formula, symmetry, case, method, remark, result
W, Im-3m, "ordered In-for-W substitution (1 per 16 W sites), neutral W15In cell of symmetry Pm-3m, in tension along [100], other stresses relaxed", r2SCAN, -, strain perpendicular to both the pulling direction and [010] at 15% axial extension -4.8 %; strain perpendicular to both the pulling direction and [010] at 17.5% axial extension -5.7 %; strain perpendicular to both the pulling direction and [010] at 18.1% axial extension -5.9 %; strain perpendicular to both the pulling direction and [010] at 18.8% axial extension -6.2 %; strain perpendicular to both the pulling direction and [010] at 19.4% axial extension -6.5 %; strain perpendicular to both the pulling direction and [010] at 20% axial extension -6.8 %
cubic KTaO3, Pm-3m, "cubic perovskite structure, in tension along [111], other stresses relaxed", r2SCAN, "run without spin, though a magnetic state lies lower at the highest stress; past the first instability in r2SCAN", lateral strain in the [1-10] direction at 45% elongation -6.4 %; lateral strain in the [1-10] direction at 47.5% elongation -6.5 %; lateral strain in the [1-10] direction at 50% elongation -6.7 %; lateral strain in the [1-10] direction at 52.5% elongation -6.8 %; lateral strain in the [1-10] direction at 55% elongation -6.9 %; lateral strain in the [1-10] direction at 57.5% elongation -7.2 %
AlN, P63mc, "ordered Y-for-Al substitution (1 per 4 Al sites), wurtzite structure, neutral Al3YN4 cell of symmetry P3m1, Y fills whole (0001) planes, in tension along [0001], other stresses relaxed", r2SCAN, "the cell distorts with no load, and only one orientation of that was followed; a plane has slipped, so the cell is no longer wurtzite", lateral strain in the [2-1-10] direction at 13.8% elongation -1.2 %; lateral strain in the [2-1-10] direction at 15% elongation -1.2 %; lateral strain in the [2-1-10] direction at 16.2% elongation -1.0 %; lateral strain in the [2-1-10] direction at 17.5% elongation -0.9 %
TiN, Fm-3m, "ordered Cr-for-Ti substitution (1 per 8 Ti sites), neutral Ti7CrN8 cell of symmetry Fm-3m, in tension along [100], other stresses relaxed", r2SCAN, the structure may change to another form before the highest stress; the magnetic moment jumps along the path, lateral strain in the [010] direction at 7.5% elongation -1.2 %; lateral strain in the [010] direction at 10% elongation -1.6 %; lateral strain in the [010] direction at 12.5% elongation -1.9 %; lateral strain in the [010] direction at 15% elongation -2.2 %; lateral strain in the [010] direction at 17.5% elongation -2.5 %; lateral strain in the [010] direction at 20% elongation -2.8 %
cubic SrF2, Fm-3m, "fluorite-type structure, in tension along [110], other stresses relaxed", r2SCAN, -, lateral strain in the [001] direction at 1% elongation -0.2 %; lateral strain in the [001] direction at 2.5% elongation -0.5 %; lateral strain in the [001] direction at 5% elongation -1.0 %; lateral strain in the [001] direction at 7.5% elongation -1.4 %; lateral strain in the [001] direction at 10% elongation -1.7 %; lateral strain in the [001] direction at 12.5% elongation -1.9 %
NiSi2, Fm-3m, "fluorite-type structure, in tension along [100], other stresses relaxed", r2SCAN, past the first instability in r2SCAN, strain perpendicular to both the pulling direction and [010] at 40% axial extension -9.3 %; strain perpendicular to both the pulling direction and [010] at 42.5% axial extension -9.6 %; strain perpendicular to both the pulling direction and [010] at 45% axial extension -9.9 %; strain perpendicular to both the pulling direction and [010] at 47.5% axial extension -10.1 %; strain perpendicular to both the pulling direction and [010] at 50% axial extension -10.3 %; strain perpendicular to both the pulling direction and [010] at 52.5% axial extension -10.5 %
CoFe, Pm-3m, "in tension along [111], other stresses relaxed", PBEsol, past the first instability in PBEsol, lateral strain in the [1-10] direction at 20% elongation -4.2 %; lateral strain in the [1-10] direction at 22.5% elongation -4.6 %; lateral strain in the [1-10] direction at 25% elongation -5.1 %; lateral strain in the [1-10] direction at 27.5% elongation -5.6 %; lateral strain in the [1-10] direction at 30% elongation -6.1 %; lateral strain in the [1-10] direction at 32.5% elongation -6.6 %
cubic ZrN, Fm-3m, "under a constant hydrostatic tension of 2 GPa, in tension along [100], other stresses relaxed, stress and strain counted from the hydrostatic state", r2SCAN, -, lateral strain in the [010] direction at 1% elongation -0.2 %; lateral strain in the [010] direction at 2.5% elongation -0.4 %; lateral strain in the [010] direction at 5% elongation -0.8 %; lateral strain in the [010] direction at 7.5% elongation -1.1 %